Computed values

r²SCAN gives a neutral Ga-on-Cu antisite defect in Ir4CuGa3 (I4/mmm) (supercell of 32 atoms) an average outward displacement of the defect's nearest neighbors of -0.011 Å and a largest displacement magnitude among host-lattice atoms of 0.054 Å.

r²SCAN predicts that a neutral Al-on-Ga antisite defect in CoGa2Al6 (P31m) (supercell of 54 atoms) has an average outward displacement of the defect's nearest neighbors of 0.015 Å and a largest displacement magnitude among host-lattice atoms of 0.067 Å.

r²SCAN predicts that a neutral Ge vacancy in Hf3Ge (P1) (supercell of 32 atoms) has an average outward displacement of the defect's nearest neighbors of -0.016 Å and a largest displacement magnitude among host-lattice atoms of 0.122 Å.

r2SCAN+D3(BJ) gives a neutral Se vacancy (site 2 of 4) in TiPt3Se8 (P-3m1) (supercell of 36 atoms) an average outward displacement of the defect's nearest neighbors of -0.011 Å and a largest displacement magnitude among host-lattice atoms of 0.113 Å.

r²SCAN gives a neutral Pt vacancy (site 1 of 3) in Sr2Pt4Ga3Sb (P-4m2) (30-atom cell) an average outward displacement of the defect's nearest neighbors of -0.066 Å and a largest displacement magnitude among host-lattice atoms of 0.099 Å.

r²SCAN gives a neutral Ti-on-Zr antisite defect in ordered Zr0.4Ti0.6C (R-3m) (supercell of 40 atoms) an average outward displacement of the defect's nearest neighbors of -0.061 Å and a largest displacement magnitude among host-lattice atoms of 0.062 Å.

r²SCAN gives a neutral P-on-Si antisite defect in Y4SiPTe2 (P2/m) (supercell of 32 atoms) an average outward displacement of the defect's nearest neighbors of -0.015 Å and a largest displacement magnitude among host-lattice atoms of 0.021 Å.

r²SCAN gives a neutral Rb vacancy in CsRbSn2O3 (R-3m) (28-atom cell) an average outward displacement of the defect's nearest neighbors of 0.128 Å and a largest displacement magnitude among host-lattice atoms of 0.128 Å.

r²SCAN gives a neutral Co-on-Nb antisite defect (site 2 of 2) in TiTaNb2Co12 (R3m) (supercell of 48 atoms) an average outward displacement of the defect's nearest neighbors of -0.081 Å and a largest displacement magnitude among host-lattice atoms of 0.086 Å.

r²SCAN gives a neutral Cu-on-Ag antisite defect (next to 2 Ag, 6 Cu and 4 Sn) in Ag2Cu3NiSn2 (Pm) (supercell of 32 atoms) an average outward displacement of the defect's nearest neighbors of -0.052 Å and a largest displacement magnitude among host-lattice atoms of 0.226 Å.

r²SCAN gives a neutral Ag vacancy in Sr6AgIn (C2/m) (32-atom cell) an average outward displacement of the defect's nearest neighbors of 0.090 Å and a largest displacement magnitude among host-lattice atoms of 0.095 Å.

r²SCAN gives a neutral Co vacancy (next to 1 Co and 7 Sn) in Co3Sn4 (R-3m) (supercell of 28 atoms) an average outward displacement of the defect's nearest neighbors of -0.024 Å and a largest displacement magnitude among host-lattice atoms of 0.114 Å.

r²SCAN gives a neutral Zn-on-Al antisite defect (site 2 of 2) in ZnAl2SnO6 (R3) (supercell of 40 atoms) an average outward displacement of the defect's nearest neighbors of 0.111 Å and a largest displacement magnitude among host-lattice atoms of 0.128 Å.

r2SCAN+D3(BJ) predicts that a neutral S vacancy (next to 3 Sn) in SnPt2S2Se4 (P3m1) (supercell of 36 atoms) has an average outward displacement of the defect's nearest neighbors of 0.005 Å and a largest displacement magnitude among host-lattice atoms of 0.676 Å.

r²SCAN predicts that a neutral P vacancy (6-fold site) in La2Pd4P3 (C2) (36-atom cell) has an average outward displacement of the defect's nearest neighbors of -0.007 Å and a largest displacement magnitude among host-lattice atoms of 0.195 Å.

r²SCAN gives a neutral Ta-on-V antisite in VHfTaC3 (P3m1) (24-atom cell) an average outward displacement of the defect's nearest neighbors of 0.035 Å and a largest displacement magnitude among host-lattice atoms of 0.039 Å.

HSE06 predicts that a neutral Ge-on-Si antisite in GeSi4O10 (F222) (30-atom cell) has an average outward displacement of the defect's nearest neighbors of 0.086 Å and a largest displacement magnitude among host-lattice atoms of 0.605 Å.

r²SCAN predicts that a neutral Br vacancy (site 2 of 2) in NaLi2BiBr6 (R3) (supercell of 40 atoms) has an average outward displacement of the defect's nearest neighbors of 0.121 Å and a largest displacement magnitude among host-lattice atoms of 0.370 Å.

r²SCAN predicts that a neutral Sr vacancy (11-fold site) in Sr2PdGe2 (C2/m) (supercell of 30 atoms) has an average outward displacement of the defect's nearest neighbors of 0.020 Å and a largest displacement magnitude among host-lattice atoms of 0.155 Å.

r²SCAN gives a neutral Se vacancy in TaNb4Se2S2 (C2/m) (27-atom cell) an average outward displacement of the defect's nearest neighbors of 0.010 Å and a largest displacement magnitude among host-lattice atoms of 0.097 Å.

PBEsol gives a neutral I vacancy in RbKBrI (P4/mmm) (supercell of 32 atoms) an average outward displacement of the defect's nearest neighbors of -0.059 Å and a largest displacement magnitude among host-lattice atoms of 0.105 Å.

r²SCAN predicts that a neutral Ag-on-Al antisite (site 2 of 2) in Ag2Al (P-62m) (27-atom cell) has an average outward displacement of the defect's nearest neighbors of 0.031 Å and a largest displacement magnitude among host-lattice atoms of 0.074 Å.

r²SCAN predicts that a neutral Zn vacancy in Mg2HgZnTe4 (P3m1) (supercell of 32 atoms) has an average outward displacement of the defect's nearest neighbors of 0.078 Å and a largest displacement magnitude among host-lattice atoms of 0.305 Å.

r²SCAN predicts that a neutral Al-on-Zn antisite defect (site 1 of 2) in BaZn2Al (R3m) (supercell of 32 atoms) has an average outward displacement of the defect's nearest neighbors of 0.016 Å and a largest displacement magnitude among host-lattice atoms of 0.148 Å.